Calculated properties

compound & space group & system & method & result & experiment \\
\hline
Sn$_{4}$CaTe$_{5}$ & I4/mmm & - & r2SCAN+rVV10 & crystallographic density D$_{x}$ 6.00 g/cm3; energy above the convex hull of competing phases 10 meV per atom; atomisation energy per atom 3.46 eV/atom & - \\
NbLi$_{2}$OF$_{5}$ & Cm & - & r2SCAN+rVV10 & crystallographic density D$_{x}$ 3.82 g/cm3; energy above the convex hull of competing phases -4 meV per atom; atomisation energy per atom 5.18 eV/atom & NbLi2OF5 (Li2ZrF6 type, P-31m): density 3.8 g/cm³ (powder) \\
Y$_{2}$Si & Cmcm & - & DFT (PBEsol) & crystallographic density D$_{x}$ 4.58 g/cm3; DOS at the Fermi level 0.51 per eV per atom & - \\
CaMnC & P42/nnm & - & r2SCAN+rVV10 & crystallographic density D$_{x}$ 3.43 g/cm3; energy above the convex hull of competing phases 210 meV per atom; atomisation energy per atom 4.42 eV/atom; DOS at the Fermi level 0.36 per eV per atom & - \\
NpRbO$_{3}$ & Pm-3m & - & r2SCAN meta-GGA & crystallographic density D$_{x}$ 7.69 g/cm3; energy above the convex hull of competing phases 53 meV per atom; atomisation energy per atom 5.67 eV/atom; DOS at the Fermi level 0.11 per eV per atom & - \\
Mg$_{36}$O & P3m1 & NSP calculation & r2SCAN meta-GGA & crystallographic density D$_{x}$ 1.80 g/cm3; atomisation energy per atom 1.86 eV/atom; DOS at the Fermi level 0.32 per eV per atom & - \\
Sn$_{3}$CuZr$_{5}$ & P6$_{3}$/mcm & - & r2SCAN meta-GGA & crystallographic density D$_{x}$ 7.65 g/cm3; energy above the convex hull of competing phases -16 meV per atom; atomisation energy per atom 5.28 eV/atom; DOS at the Fermi level 0.75 per eV per atom & - \\
ordered In$_{0.75}$Al$_{0.25}$N & Cm & - & r2SCAN+rVV10 & crystallographic density D$_{x}$ 6.31 g/cm3; energy above the convex hull of competing phases 66 meV per atom; atomisation energy per atom 4.32 eV/atom & - \\
In$_{2}$PbS$_{4}$ & Pnma & - & r2SCAN+rVV10 & crystallographic density D$_{x}$ 6.03 g/cm3; energy above the convex hull of competing phases -8 meV per atom; atomisation energy per atom 3.71 eV/atom & In2PbS4 (monoclinic): density 5.5 g/cm³ \\
Ga$_{4}$Ni$_{4}$Y$_{3}$ & Immm & - & r2SCAN meta-GGA & crystallographic density D$_{x}$ 6.73 g/cm3; energy above the convex hull of competing phases 44 meV per atom; atomisation energy per atom 4.45 eV/atom; DOS at the Fermi level 0.60 per eV per atom & - \\
Ga$_{8}$Au$_{3}$Pt & Pm-3m & - & r2SCAN meta-GGA & crystallographic density D$_{x}$ 10.00 g/cm3; energy above the convex hull of competing phases -6 meV per atom; atomisation energy per atom 3.54 eV/atom; DOS at the Fermi level 0.29 per eV per atom & - \\
wurtzite ZnO & - & - & r2SCAN+U & crystallographic density D$_{x}$ 5.72 g/cm3; energy above the convex hull of competing phases -971 meV per atom & density 5.7 g/cm³ (zincite) \\
Bi$_{2}$TmO$_{4}$Br & P4/mmm & - & r2SCAN meta-GGA & crystallographic density D$_{x}$ 8.86 g/cm3; energy above the convex hull of competing phases -56 meV per atom & - \\
Sn$_{4}$Rh$_{2}$Pr & Pnma & - & r2SCAN meta-GGA & crystallographic density D$_{x}$ 9.05 g/cm3; energy above the convex hull of competing phases -14 meV per atom; DOS at the Fermi level 0.30 per eV per atom & - \\
In$_{2}$Te & P-3m1 & - & r2SCAN meta-GGA & crystallographic density D$_{x}$ 5.54 g/cm3; atomisation energy per atom 2.61 eV/atom; DOS at the Fermi level 0.21 per eV per atom & In2Te (phase not stated): density 6.47 g/cm³ \\
Ga$_{3}$AuTh$_{2}$ & P-6m2 & - & r2SCAN meta-GGA & crystallographic density D$_{x}$ 10.55 g/cm3; energy above the convex hull of competing phases 59 meV per atom; atomisation energy per atom 4.67 eV/atom; DOS at the Fermi level 0.91 per eV per atom & - \\